First-principles data

Q: What does ωB97M-V//ωB97X-D3(BJ) give for gaseous Ir(MeCp)(CO) (name: carbonyl(methylcyclopentadienyl)iridium) (remark: not checked against measurements)?
A: The vertical electron detachment energy of the anion is 1.71 eV.

Task: estimate the CCSD(T)//ωB97X-D3(BJ) result for gaseous LaI2 (name: lanthanum diiodide) (remark: not checked against measurements; probably a little low, as the bonds to iodine come out too short).
Answer: vertical electron detachment energy of the anion 1.70 eV

Task: estimate the ωB97M-V//ωB97X-D3(BJ) result for gaseous AlCl2(dmp) (name: dichloro(3-dimethylaminopropyl)aluminium) (remark: not checked against measurements; the ion is at best metastable).
Answer: vertical electron detachment energy of the anion 1.33 eV

Q: What does ωB97M-V//ωB97X-D3(BJ) give for gaseous ZrMeCl (name: chloro(methyl)zirconium) (remark: not checked against measurements)?
A: The vertical electron detachment energy of the anion is 1.16 eV.

Task: estimate the B2GP-PLYP-D3(BJ)//ωB97X-D3(BJ) result for gaseous VCl3I (name: trichloroiodovanadium) (remark: not checked against measurements; spin-contaminated; probably a little low, as the bonds to iodine come out too short).
Answer: vertical electron detachment energy of the anion 4.01 eV

Task: estimate the ωB97M-V//ωB97X-D3(BJ) result for gaseous Sc(NH2) (name: amidoscandium) (remark: not checked against measurements; spin-contaminated).
Answer: vertical electron detachment energy of the anion 0.57 eV

Task: estimate the B2GP-PLYP-D3(BJ)//ωB97X-D3(BJ) result for gaseous CuCp(NMe3) (name: (cyclopentadienyl)(trimethylamine)copper) (remark: not checked against measurements; the ion is at best metastable).
Answer: vertical detachment energy (VDE) of the anion as a loosely bound fragment complex 1.36 eV

Task: estimate the PBE0-D3(BJ)//ωB97X-D3(BJ) result for gaseous N2O (name: nitrous oxide) (remark: not checked against measurements; the ion is at best metastable).
Answer: vertical electron detachment energy of the anion 1.75 eV

Q: What does r2SCAN-D4//ωB97X-D3(BJ) give for gaseous BCl2(OtBu) (name: (tert-butoxy)dichloroborane) (remark: not checked against measurements; the ion is at best metastable)?
A: The vertical electron detachment energy of the anion is 1.44 eV.

Q: What does B2GP-PLYP-D3(BJ)//ωB97X-D3(BJ) give for gaseous FeCl2(CO)3 (name: tricarbonyldichloroiron) (remark: not checked against measurements; spin-contaminated)?
A: The vertical electron detachment energy of the anion is 3.73 eV.

Task: estimate the CCSD(T)//ωB97X-D3(BJ) result for gaseous Ir(OMe) (name: methoxoiridium) (remark: not checked against measurements; a ground state's spin is unsure; not a one-electron transition, so may not be a spectrum's first strong band).
Answer: vertical electron detachment energy of the anion 1.55 eV

Task: estimate the CCSD(T)//ωB97X-D3(BJ) result for gaseous CClBr3 (name: tribromochloromethane) (remark: not checked against measurements; spin-contaminated).
Answer: vertical electron detachment energy of the anion 2.78 eV